Simulation summary

We ran r2SCAN+U on KAgPuBr5 in C2/c and found that its EFG V_zz (K) is 1.71 ×10²¹ V/m², its EFG asymmetry parameter η at the K site is 0.67, its K NQCC (absolute value) is 2.49 MHz, its highest-frequency K NQR line is 1.34 MHz, its EFG V_zz (Ag) is -2.44 ×10²¹ V/m² and its EFG asymmetry parameter η at the Ag site is 0.88.
We ran r2SCAN+U on NaInUCl6 in P-31c and found that its atomic volume is 32.5 Å3/atom.
When Ca2MgPd4Si3 in P-4m2, No. 115 is calculated with r2SCAN, the color coordinate L* is 84, the color coordinate a* is -3, the colour coordinate b* is 15 and the metric chroma C*_ab is 16.
As measured, AgAsS2 (phase not stated) has a smallest direct gap of 2.14 eV (293 K, photoconductivity spectral maximum). When AgAsS2 in Cc, No. 9 is calculated with r2SCAN, the calculated smallest valence-to-conduction band separation at the same k-point is 1.50 eV.
When KAg2MoCl8 in P-1, No. 2 is calculated with r2SCAN+U+rVV10, the magnetization M is 0.08 Bohr magnetons per atom.
We ran r2SCAN on Mg6ScS8 in Fm-3m and found that its ΔH_f is -1.62 eV atom⁻¹.
When Li2V(CO3)2 in P2_1/c, No. 14 is calculated with r2SCAN+U shifted to the HSE06 gap, the direct absorption edge (α = 1 μm⁻¹) is 4.18 eV, the calculated E_onset − E_g is 0.06 eV, the direct absorption edge (α = 10 μm⁻¹) is 4.47 eV, the direct absorption coefficient at 589 nm is 0.00 per μm and the ideal PCE at 0.5 μm absorber thickness (direct transitions only) is 0.0 %.
When SrZn(SeO3)2 in P2_1/c, No. 14 is calculated with r2SCAN, the EFG V_zz (Sr) is -2.80 ×10²¹ V/m², the EFG asymmetry parameter η at the Sr site is 0.37, the Sr NQCC (absolute value) is 20.6 MHz, the highest-frequency Sr NQR line is 3.40 MHz, the EFG V_zz (Zn) is -4.21 ×10²¹ V/m² and the EFG asymmetry parameter η at the Zn site is 0.94.